Computed values

Q: What does DFT-PBE give for monoclinic niobium(IV) oxide (space group C2/m) (-3% axial strain in the [001] direction)?
A: The longest distance from O to its first shell of neighbours is 2.140 Å and the mean transverse strain is 0.860 %.

Q: What does PET-OMat-S (machine-learned potential) give for rhombohedral BaCeO₂F₂ (space group R3m) ((101̄0) biaxial strain, ε = -0.5%)?
A: The volume is 16.9 Å³/atom.

Q: What does PET-OMat-S (machine-learned potential) give for rhombohedral Sr₂SiCO₆ (space group R32)?
A: The lowest optical phonon at the zone centre (negative if imaginary) is 60.69 cm⁻¹.

Task: estimate the SevenNet-l3i5 (machine-learned potential) result for orthorhombic InAuO (space group Cmme).
Answer: volume 19.2 Å³/atom

Q: What does HSE06@PBE give for monoclinic Y₂GeSiO₇ (space group Cm) (-0.75% axial strain in the [001] direction)?
A: The calculated smallest direct gap is 6.161 eV.

Task: estimate the PET-OMat-S (machine-learned potential) result for L10 NiCu (-1% axial strain in the [110] direction).
Answer: energy relative to the unstrained cell 0.319 meV/atom and uniaxial stress, positive in tension -0.926 GPa

Q: What does DFT (LDA) give for B1 muriate of potash?
A: The calculated band gap is 5.12 eV.
Experiment gives it a band gap of 8.4 eV (direct).

Q: What does DFT (LDA) give for a sheet of Hf2TaSe6?
A: The work function is 5.19 eV.